Simulation summary

HSE06 on r2SCAN geometries run on low-density amorphous InGaZnO4 (5.24 g/cm³), O atom (bonded to 1 Ga and 3 Zn; 2.97 Å from the defect) at interstitial H (charge +1; as a hydroxyl; nearest metals Zn at 2.4 Å, In at 2.6 Å, Zn at 2.6 Å, Zn at 2.8 Å and In at 2.9 Å) (remark: such values missed their lab check; a learned potential made the glass; the sign means little, as η is near 1) finished: quadrupole coupling C_Q of ¹⁷O = -2.63 MHz
PBEsol on r2SCAN geometries run on CoSi2 in Fm-3m, Mn on Co's site (remark: not checked against measurements) finished: solution energy (against bulk Mn and bulk Co) = 1.51 eV
DFT-HSE06 run on magnesium oxide, carbon replacing oxygen (CO) finished: zero phonon line (hole capture at charge -1) = 3.73 eV, relaxation energy (hole capture at charge -1) = 1.18 eV, mean phonon energy (hole capture at charge -1) = 71 meV, lower bound on the Huang Rhys factor (hole capture at charge -1) = 16.6, classical barrier to nonradiative capture (hole capture at charge -1) = 1.37 eV, emission peak if radiative (hole capture at charge -1) = 2.55 eV
ωB97M(2)//PBE0-D3(BJ) run on the gas-phase reaction Si(allyl)(NMe2)3 → Si(NMe2)3 + allyl (remark: not checked against measurements) finished: bond dissociation enthalpy at 298 K = 327.1 kJ/mol
rev-vdW-DF2 run on AlCl3/(2×2)-O/Ru(0001) with a quarter monolayer of hcp-site O, molecular adsorbate, areal density 0.99 nm⁻² (remark: not checked against measurements; counts from the monomer, though the vapour can be largely dimers) finished: adsorption energy (negative if bound) = -2.20 eV
PBEsol on HSE06 geometries run on HfO2/SiO2 on Si0.75Ge0.25(001) strained to Si, model's 6 Si atoms bonded to two O and two Si in the Si0.75Ge0.25 in a stack (remark: atoms' shifts narrowly missed their lab check; one small model of the interface; the alloy is an ordered stand-in; the frozen core made Si's shifts 12% too large in test molecules) finished: mean initial-state Si 2p binding-energy shift (relative to the mean line inside the Si0.75Ge0.25) = 0.90 eV, lowest initial-state Si 2p binding-energy shift (relative to the mean line inside the Si0.75Ge0.25) = 0.66 eV, highest initial-state Si 2p binding-energy shift (relative to the mean line inside the Si0.75Ge0.25) = 1.18 eV
r2SCAN+rVV10 run on 4H-polytype SiC(11-20) covered by H, reaction H* + H* → H2(g) (recombinative desorption) at two bonded surface atoms (Si-H and C-H), surface cell area 1.07 nm² finished: Bader charge of the reacting C atom at the transition state = -2.71 e, Bader charge of the reacting Si atom at the transition state = 2.88 e
optB88-vdW//r2SCAN+rVV10 run on amorphous SiO2 with a methylated surface, used as a model of SiOCH, having 2.8 Si-CH3 and 1.4 OH per square nanometer, reaction O-H* + acetone → O-(acetone·H)*, 1.45 nm² surface unit cell (remark: not checked against measurements; one patch of a glass that a learned potential made; the slab may have a lower form) finished: reaction energy (from the separated reactants to the adsorbed products) = -0.47 eV
r2SCAN-D4//ωB97X-D3(BJ) run on ionizing collision of an electron with a free AgI molecule yielding Ag + I⁺ + 2e (remark: not checked against measurements; includes a large, rough spin-orbit shift) finished: thermochemical threshold energy at 0 K = 12.81 eV
DFT-PBEsol run on hafnium monosilicide in Pnma, Si_Hf–V_Hf defect complex (remark: the same calculation in r2SCAN missed its lab check on diffusion in compounds; a lower path may exist) finished: migration barrier (along a) = 3.80 eV, activation energy of diffusion, formation plus migration (along a, stoichiometric crystal at 300 °C) = 9.07 eV, migration barrier (along b) = 2.73 eV, activation energy of diffusion, formation plus migration (along b, stoichiometric crystal at 300 °C) = 7.99 eV, migration barrier counted from the lowest metastable state on its path (along b) = 2.72 eV, migration barrier (along c) = 3.12 eV
B3LYP-D4/C-PCM with 12 explicit outer waters run on monoanion [Ru(OH)5(H2O)]⁻ in water solution, octahedral structure, 2S + 1 = 3 finished: mean bond length from Ru to hydroxide = 1.982 Å, mean bond length from Ru to water = 2.154 Å, mean number of hydrogen bonds donated to the outer waters = 6, mean number of hydrogen bonds accepted from the outer waters = 8.7
harmonic transition-state theory on RPBE//rev-vdW-DF2 run on reaction Al(CH3CH(CH2)CH3)* + H* → Al* + CH3CH(CH3)CH3* on Al-terminated RuAl(100) finished: log10 of the backward rate constant in s⁻¹ (300 °C, per site at unit coverages) = -2.8